DFT-PBE run on tetragonal Tl₂CdSnTe₄ (I4̄2m), ε = +1.5% along [110], all other strain components zero finished: orientationally averaged effective hole mass (harmonic average) = 0.475 mₑ, strain energy = 0.617 meV per atom, uniaxial stress (tension positive) = 0.433 GPa
DFT-PBE run on orthorhombic Ge₈S₂Se₃Te₃ (Pmm2) (remark: doubtful) finished: orientationally averaged effective hole mass (harmonic average) = 0.131 mₑ
DFT-PBE run on hexagonal In₂GaAlO₆ (P6̄m2), (112̄0)-plane biaxial strain: +3% (remark: doubtful) finished: orientationally averaged effective hole mass (harmonic average) = 2.034 mₑ
DFT-PBE run on LiAgF2 (R-3m) (remark: doubtful) finished: orientationally averaged effective hole mass (harmonic average) = 1.100 mₑ
LAK run on rhombohedral InScZnO₄ (R3m) finished: orientationally averaged effective hole mass (harmonic average) = 2.014 mₑ
DFT-PBE run on alpha-gallium orthophosphate (P3₁21), (0001)-plane biaxial strain: -1.5% (remark: doubtful: the differences between the cells may be largely numerical noise or rounding) finished: orientationally averaged effective hole mass (harmonic average) = 8.683 mₑ
AM05 run on tetragonal In₂GaAlP₄ (I4̄) finished: orientationally averaged effective hole mass (harmonic average) = 0.224 mₑ
GFN1-xTB (tight binding) run on hexagonal WMo₃S₈ (P6̄m2), uniaxial strain ε = -0.75% along [112̄0] finished: orientationally averaged effective hole mass (harmonic average) = 1.009 mₑ
DFT-PBE run on tetragonal GaAlPSb (I4̄m2) finished: orientationally averaged effective hole mass (harmonic average) = 0.148 mₑ
DFT-PBE run on LiNbO3-type zinc metatitanate (R3c), uniaxial strain ε = +1% along [11̄00] finished: orientationally averaged effective hole mass (harmonic average) = 1.976 mₑ, strain energy = 0.590 meV per atom, uniaxial stress (tension positive) = 1.895 GPa
DFT-r2SCAN run on MgCdSe2 (P3m1) finished: orientationally averaged effective hole mass (harmonic average) = 0.432 mₑ
DFT-PBEsol run on orthorhombic Hf₃N₂O₃ (Cmcm), ε = -2.25% along [100], all other strain components zero finished: orientationally averaged effective hole mass (harmonic average) = 0.844 mₑ, uniaxial stress (tension positive) = -7.847 GPa
PW91 run on KAgCl2 (P-3m1) finished: orientationally averaged effective hole mass (harmonic average) = 1.587 mₑ, Hill-averaged shear modulus GH = 6.61 GPa, aggregate Young's modulus Y (VRH) = 18.43 GPa, single-crystal elastic constant C11 = 37.91 GPa, single-crystal elastic constant C12 = 23.95 GPa
DFT-PBEsol run on ScGaAl2O6 (R3), +1.5% uniaxial strain along [0001], other dimensions held (remark: doubtful) finished: orientationally averaged effective hole mass (harmonic average) = 3.876 mₑ
DFT-PBEsol run on monoclinic YScGaN₃ (Cm), (001)-plane biaxial strain: -3% finished: orientationally averaged effective hole mass (harmonic average) = 0.320 mₑ, strain energy = 27.10 meV per atom, avg. in-plane stress (+ = tension) = -12.58 GPa
PBE+D4 run on orthorhombic K₂NaGaP₂ (Ibam), uniaxial strain ε = +1.5% along [010] (remark: doubtful) finished: orientationally averaged effective hole mass (harmonic average) = 0.520 mₑ
GFN1-xTB (tight binding) run on 15R-silicon carbide, (0001)-plane biaxial strain: -0.75% finished: orientationally averaged effective hole mass (harmonic average) = 1.009 mₑ, strain energy = 1.999 meV per atom, avg. in-plane stress (+ = tension) = -3.809 GPa; vs experimental value: unstrained SiC (6H, P63mc): hole mass = 1 m_e (single overall value)
DFT-PBE run on rhombohedral barium hexafluorostannate (R3̄), (0001)-plane biaxial strain: -0.75% (remark: doubtful) finished: orientationally averaged effective hole mass (harmonic average) = 5.062 mₑ
revPBE+SOC run on tetragonal CaCdPF (P4/nmm) (remark: doubtful) finished: orientationally averaged effective hole mass (harmonic average) = 0.435 mₑ
DFT-PBE run on tetragonal HfZr₃O₈ (P4̄m2) (remark: doubtful) finished: orientationally averaged effective hole mass (harmonic average) = 1.311 mₑ
PBE+D3(BJ) run on trigonal Ga₈Se₇S (P3m1), -3.6% biaxial strain in (0001), no Poisson relaxation finished: orientationally averaged effective hole mass (harmonic average) = 0.288 mₑ, avg. in-plane stress (+ = tension) = -5.126 GPa
DFT-PBEsol run on antifluorite sodium selenide, +2% biaxial strain in (110), no Poisson relaxation (remark: doubtful) finished: orientationally averaged effective hole mass (harmonic average) = 0.776 mₑ
SCAN run on monoclinic Ge₃Si₃N₈ (Pm), (001)-plane biaxial strain: -1.5% (remark: doubtful) finished: orientationally averaged effective hole mass (harmonic average) = 8.525 mₑ
mBJ run on GaAl2Sb3 (Imm2), +2.25% uniaxial strain along [010] finished: orientationally averaged effective hole mass (harmonic average) = 0.191 mₑ
DFT-PBE run on monoclinic Y₂GeSnO₇ (Cm) (remark: doubtful) finished: orientationally averaged effective hole mass (harmonic average) = 2.405 mₑ
DFT-PBEsol run on cubic MnN₂O₆ (Pa3̄), uniaxial strain ε = -1% along [111] finished: orientationally averaged effective hole mass (harmonic average) = 3.637 mₑ, highest spin moment of any atom = 4.488 μ_B, strain energy = 0.276 meV per atom, uniaxial stress (tension positive) = -0.415 GPa
DFT (LDA) run on HfTi3O8 (C222), +1.5% uniaxial strain along [100] (remark: doubtful) finished: orientationally averaged effective hole mass (harmonic average) = 2.154 mₑ
DFT (LDA) run on cubic barium titanium oxide, under 6 GPa (remark: doubtful) finished: orientationally averaged effective hole mass (harmonic average) = 1.064 mₑ
r2SCAN+rVV10 run on orthorhombic WMoS₄ (Pmma) finished: orientationally averaged effective hole mass (harmonic average) = 0.716 mₑ
r2SCAN+D3(BJ) run on BeBrCl (Ima2), -1% uniaxial strain along [001] (remark: doubtful) finished: orientationally averaged effective hole mass (harmonic average) = 3.357 mₑ
DFT-PBEsol run on tetragonal BZO (I4/mcm), ε = -1.5% along [001], all other strain components zero (remark: doubtful) finished: orientationally averaged effective hole mass (harmonic average) = 1.305 mₑ
mBJ run on antiperovskite Na₃OI finished: orientationally averaged effective hole mass (harmonic average) = 2.598 mₑ